r2SCAN+rVV10 run on amorphous SiO2 with 4.1 OH per nm², tetrakis(dimethylamido)hafnium adsorbed on a full inhibitor layer of pivalic acid (bound by tBuCOOH + OH* → C5H9O2* + H2O; 2.8 per nm²), less one molecule per cell,, 1.45 nm² cell (remark: not checked against measurements; one patch of a glass that a learned potential made; the slab has a lower form) finished: molecular adsorption energy (negative if bound) = -0.95 eV
HSE06 (relaxed in HSE06) run on a-InGaZnO4 (cooled at 3 K/ps) with interstitial O, at a site where it rests at charge 0 as a peroxide ion, with O bonded to Ga at 2.04 Å, Zn at 2.13 Å, In at 2.27 Å, and O bonded to In at 2.16 Å, In at 2.20 Å (remark: a learned potential made the glass; not checked against measurements, and a related check on crystals missed; one site in one model; includes a lasting rearrangement of the glass) finished: effective electron–electron correlation energy U = -1.17 eV
r2SCAN+rVV10 run on a 2-atom Ni cluster on Cu(111), lowest form found, unreacted with the surface (remark: this method missed its lab check) finished: average adatom–adatom binding energy per atom of the cluster, isolated-adatom reference (positive = attractive) = 0.23 eV, reaction energy for cluster(N) → cluster(N−1) + isolated adatom, all adsorbed = 0.46 eV, E/atom above the bulk metal = 1.48 eV, per-atom atomization energy of the supported cluster, to free atoms and the bare surface = 3.36 eV
rev-vdW-DF2 run on Mn_Mo substitutional defect in the outermost plane of the stepped Mo(321) facet (remark: this method missed its lab check on pure metals) finished: substitutional defect formation energy E_f (μ_Mn from the isolated atom, μ_Mo from the elemental solid) = -4.00 eV